{"compound": "Ca₂CrO₄Cl", "space_group": "Pbcm, no. 57", "method": "r²SCAN+U", "C11 [GPa]": 112, "C12 [GPa]": 35.1, "C13 [GPa]": 21.4, "C22 [GPa]": 142, "C23 [GPa]": 40.9, "C33 [GPa]": 130}